{"formula": "MoPt3Cu2", "sg": "P4/mmm", "xc": "SevenNet-0 (machine-learned potential)", "ΔE_f [eV per atom]": -0.26}
{"formula": "Sc6PdSi2", "sg": "No. 189", "xc": "TM", "remark": "doubtful: it includes the strain energy of another functional's geometry", "ΔE_f [eV per atom]": -0.59}